1. InScS3, sheet, on the lattice of BiScS3: PBE+D3(BJ) valence band maximum below the vacuum level 6.88 eV
2. WMo$_2$ (P-3m1), +1.2% isotropic strain within the (0001) plane: EAM (force field) lowest optical phonon frequency at Γ (imaginary shown as negative) 154.3 1/cm
3. TaNbAsP (Pmm2), +0.75% isotropic strain within the (001) plane: MACE-MPA-0 (machine-learned potential) mean atomic volume 16.7 Å³/atom
4. GaAlN2 (Cm), +1% biaxial strain in the (001) plane: PBE CBM effective mass 0.23 m₀
5. Ru$_7$Co (Amm2), under uniaxial strain of +1% in the [001] direction: LDA mean density of states in a window of roughly ±0.2 eV centred on E$_F$ 0.948 states/eV per atom
6. SnSc$_2$Se$_2$Te$_2$, 2D slab: LDA (remark: doubtful) valence band maximum below the vacuum level 5.32 eV
7. InGaScAlO$_6$ (R3): WC mean atomic volume 10.7 Å³/atom
8. GaAlP$_2$ (P-4m2): MACE-MPA-0 (machine-learned potential) mean atomic volume 20.8 Å³/atom
9. MoS$_2$, 2D slab: revPBE valence band maximum below the vacuum level 5.74 eV
10. CsInS$_2$ (I4/mcm): PBEsol lowest optical phonon frequency at Γ (imaginary shown as negative) 46.75 1/cm, average ε$_∞$ 4.883, isotropically averaged refractive index n(λ → ∞) 2.210, birefringence (n$_e$ − n$_o$) 0.292
11. Ni$_3$Ag$_3$Sn$_2$ (P-4m2), -2% isotropic strain within the (110) plane: PBE mean atomic volume 15.9 Å³/atom
12. monoclinic ZrO2 (P21/c): LDA (remark: doubtful: it includes the strain energy of another functional's geometry) E − E$_{fluorite}$ -31.01 meV per atom
13. HfSnSe$_2$Te$_2$, 2D slab, using the HfTiSe$_2$Te$_2$ cell parameters: r2SCAN average nearest-neighbor distance 2.712 Å, separation of the outermost nuclei along the surface normal 3.522 Å, average nearest-neighbor distance at the 6-coordinate Sn site 2.823 Å
14. B1 CaSe: MACE-MPA-0 (machine-learned potential) mean atomic volume 26.7 Å³/atom
15. Sc$_2$YInN$_4$ (Pmm2): PET-OMat-S+D3(BJ) (machine-learned potential) bulk modulus 183 GPa
16. Zr2WC3 (I4/mmm): AM05 mean density of states in a window of roughly ±0.2 eV centred on E$_F$ 0.375 states/eV per atom